crystal; space group; system; expt.; theory; result
GdBrF2; P21/m; -; -; r²SCAN; bulk modulus K 59 GPa
ordered Ga0.5Al0.5Sb; R3m; (11-26)-oriented surface; -; r²SCAN; specific surface energy 0.70 J m⁻²
HgSb2; P-3m1; -; -; r2SCAN+rVV10; net spin moment 0.00 Bohr magnetons per atom
LaAl11; I41/amd; -; -; r²SCAN; heat of formation -0.12 eV per atom
Cu16Hg7ReSi8Te24S8; Cm; -; -; r2SCAN+rVV10; "shear modulus of elasticity 24 GPa; modulus of elasticity 64 GPa"
Ti3SnO8; P2/m; -; -; r²SCAN; bulk modulus K 220 GPa
spinel ZnFe2O4; -; (110)-oriented surface, on: cation; -; r2SCAN+U; ΔE_ads(NH3) at a metal/metalloid cation site -1.66 eV
Sm2Pt9Al3; C2/c; -; -; r²SCAN; heat of formation -1.10 eV per atom
Sc5GeSe5; C2/m; -; -; r²SCAN; "elongation of the Wulff shape 1.05; flatness of the Wulff construction 1.1; area fraction of the dominant facet family in the Wulff shape 36 %; weighted surface energy of the Wulff shape 0.597 J m⁻²; energy of formation for a particle 5 nanometres in size -1.669 eV per atom; Wadell sphericity of the Wulff polyhedron 0.82"
LaPtAl4; Cmcm; -; -; r2SCAN+rVV10; bulk modulus K 93 GPa
CsCl-type TiTc; -; (100)-oriented surface; -; r²SCAN; specific surface energy 2.77 J m⁻²
rocksalt MgTe; -; -; MgTe (phase not stated): density = 3.86 g/cm³, cohesive energy = 2.86 eV per atom (heats of formation); r2SCAN+rVV10; "calculated density 4.85 g/cm³; signed distance to the hull of all other phases (positive above) 36 meV atom⁻¹; E_coh per atom 3.15 eV per atom"
Pd7Ge; Fm-3m; -; -; r²SCAN; "shear modulus of elasticity 40 GPa; modulus of elasticity 112 GPa"
Cd24Zn7VO32; Cm; -; -; HSE06; theoretical VBM–CBM gap 0.00 eV
ZrAuIn; P-62m; -; -; r2SCAN+rVV10; heat of formation -0.51 eV per atom
Ti3PdO; I4/mcm; (100)-oriented surface; -; r²SCAN; specific surface energy 2.02 J m⁻²
ScAsTe; P4/nmm; -; -; r2SCANh; "calculated density 6.17 g/cm³; signed distance to the hull of all other phases (positive above) 96 meV atom⁻¹"
BaPd3Si; Imma; -; -; r2SCAN+rVV10; cell volume per atom 20.6 Å³/atom
Sc5Ge3; P63/mcm; (0001)-oriented surface; -; PBEsol; electron work function 2.76 eV
NiAuIn; Imma; (010)-oriented surface, nonmagnetic calculation; -; r²SCAN; specific surface energy 1.19 J m⁻²
V4Ni5; I4/mmm; -; -; r²SCAN; "elongation of the Wulff shape 1; flatness of the Wulff construction 1.04; weighted surface energy of the Wulff shape 2.385 J m⁻²; energy of formation for a particle 5 nanometres in size 0.100 eV per atom"
Ba3MgTaNbO9; P3m1; -; -; r2SCAN, of the electrons alone, at long wavelengths; "refr. index 2.090; birefringence Δn 0.029"
Th2TiO6; P212121; -; -; r2SCAN+U; bulk modulus K 158 GPa
stannite CuZn2GaSe4; -; (102)-oriented surface; -; r2SCAN+rVV10; specific surface energy 0.59 J m⁻²
ordered CdSiAs0.5P1.5; C2; -; -; HSE06; "theoretical smallest direct band-gap energy E_g,dir 1.91 eV; theoretical band gap with SOC 1.89 eV"
NaSb4Te7; P-3m1; -; -; r2SCAN+rVV10; heat of formation -0.24 eV per atom
thortveitite-type In2Ge2O7; -; -; band gap = 4.43 eV; G0W0 with spin-orbit coupling; theoretical VBM–CBM gap 4.49 eV
Ba3Ga2O6; I4/mmm; -; -; the study of doping limits (r2SCAN, against HSE06's band edges); "n-type Fermi-level pinning position below the conduction band edge -0.064 eV; lowest Fermi level attainable by p-type doping, referenced to the VBM 1.12 eV"
olivine Cd2GeO4; -; -; -; r2SCAN+rVV10, averaged at 300 K; mean hole effective mass m_h* 2.29 m_e
Na2VO3; C2/m; -; -; r2SCAN+rVV10; theoretical VBM–CBM gap 0.89 eV
TlNiS; P21/c; -; -; LDA; "calculated density 8.55 g/cm³; signed distance to the hull of all other phases (positive above) 59 meV atom⁻¹; DOS at the Fermi level 0.18 per eV per atom"
Cu2HgSnSe3S; Cm; -; -; HSE06; theoretical smallest direct band-gap energy E_g,dir 0.43 eV